DFT results

- Ir (iridium) in Fm-3m, [211] tensile deformation with full transverse and shear relaxation: DFT (r2SCAN) (remark: past the first instability in r2SCAN) length of the most stretched Ir–Ir bond at 7.5% tensile strain 2.863 Å, length of the most stretched Ir–Ir bond at 10% tensile strain 2.913 Å, length of the most stretched Ir–Ir bond at 12.5% tensile strain 2.962 Å, length of the most stretched Ir–Ir bond at 15% tensile strain 3.012 Å, length of the most stretched Ir–Ir bond at 17.5% tensile strain 3.063 Å